[r²SCAN] CoPRh (space group F-43m, cubic): density = 8.47 g/cm³, energy above competing phases = 54 meV/atom, cohesive energy = 5.11 eV/atom, states at Fermi level = 0.39 per eV per atom
[GGA-PBEsol] CoNi4Zn2Si8 (space group I4/mmm): volume = 13.1 Å³ per atom
[r²SCAN] AlCuTe2(001) slab (space group P-4m2, tetragonal) (remark: may be polar): surface energy = 1.01 J/m²
[HSE] Be4C3Mo (space group P63/mmc, hexagonal): computed band gap = 0.86 eV
[r²SCAN+rVV10] BaGeO4Zn (space group P63, hexagonal): lowest optical vibration at Γ = 14 cm⁻¹, highest vibration at Γ, with the longitudinal shift = 813 cm⁻¹, mean frequency of the polar vibrations = 15 cm⁻¹
[r²SCAN] InSn3 (space group P-4m2, tetragonal): shear modulus = 13 GPa, Young's modulus = 35 GPa
[r²SCAN] Sc6O5N (space group P4/mmm), (112) surface: surface energy = 1.43 J/m²
[r²SCAN] RhGa6 (space group C2/c): density = 7.38 g/cm³, cohesive energy = 3.44 eV/atom, states at Fermi level = 0.273 per eV per atom
[r²SCAN+U] OSeTi (space group P213, cubic): shear modulus = 60 GPa, Young's modulus = 157 GPa
[r²SCAN+rVV10] Ba2SnSbO6 (space group Fm-3m), (111) surface: work function = 2.75 eV
[TASK] B4SSe11W4 (space group P-3m1, trigonal): computed band gap = 1.42 eV
[r²SCANh] SrCu6O4 (space group Pban): computed band gap = 1.85 eV
[r²SCAN] As7Dy2Fe12 (space group P-6, hexagonal): volume = 14.8 Å³ per atom
[HSE] K2Na2LiIn5O10 (space group R-3m): computed band gap = 3.71 eV
[r²SCAN+rVV10] AlGaN2 (space group Pmn21, orthorhombic): volume = 10.8 Å³ per atom
[r²SCAN with independent particles and G0W0's gap, at long wavelengths] α-Dy2S3, gap: G0W0, wavelength: 589, thickness: 500: long-wave refractive index by independent particles = 2.57, long-wave birefringence by independent particles = 0.031